DFT results

PET-OMAD-S (machine-learned potential) run on PtPdSi2 in P21/m finished: volume = 14.7 Å³/atom
r²SCAN run on Sc3As2Se in P63/mmc finished: calculated band gap = 0.00 eV
GGA-PBEsol run on KSnAs in P63mc, +2% biaxial strain in the (10-10) plane, other dimensions held finished: calculated smallest direct gap = 0.449 eV
MACE-MPA-0 (machine-learned potential) run on Ca2AgHgAs2 in P-6m2 finished: volume = 24.0 Å³/atom